Simulation summary

According to r2SCAN, ScO2 (C2/m) (-1.2% biaxial strain in the (001) plane) has a volume per atom of 10.4 Å³ per atom.
According to r2SCAN, CsRb2Ag3As2 (R-3m) has a volume per atom of 30.9 Å³ per atom.
At the LDA level, ordered Hg0.75Zn0.25Se0.5Te0.5 (R3m) shows a volume per atom of 28.7 Å³ per atom.
At the r2SCAN level, ordered In0.25Al0.75P0.25Sb0.75 (R3m) shows a volume per atom of 28.5 Å³ per atom.